Calculated properties

clean Ru(0001), reaction HfCp(NMe2)3 → Hf(C5H5)(NMe2)2* + NMe2* (HfCp(NMe2)3 = (cyclopentadienyl)tris(dimethylamido)hafnium) at a full inhibitor layer of acetic acid (bound by AcOH → C2H3O2* + ½ H2; 7.6 per nm²), 10 Pa gas pressure, 1.57 nm² cell / transition-state theory on r²SCAN+rVV10 (remark: not checked against measurements; a structure isn't fully relaxed; a surface atom is drawn up, over an unknown barrier; from a constrained structure, not a true saddle; with estimated vibrations) / log10(A / s⁻¹) for the reaction from the adsorbed state at 250 °C 8.4 / log10 of the first-order rate constant for reaction of the adsorbed species, in s⁻¹, at 250 °C -60.1
hydroxylated (101) surface of α-cristobalite SiO2, 4.9 OH nm⁻², all single silanols, reaction O-AlMe2* → O-Al(CH2)* + CH4 (hydrogen transfer between ligands; following O-H* + AlMe3 → O-AlMe2* + CH4; the grafted Al is bonded to one O and one OH of the surface), 1.63 nm² supercell / rev-vdW-DF2//r²SCAN+rVV10 (remark: not checked against measurements; other bonds change too) / ΔE_rxn (separated products) -0.87 eV / pre-desorption reaction energy (to adsorbed products) -0.99 eV / energy needed to release the adsorbed product into the gas phase 0.12 eV